Compound; Symmetry; Case; Functional; K0 [GPa]
ZrTaC₂; R-3m, No. 166; 1/1 superlattice; rev-vdW-DF2; 283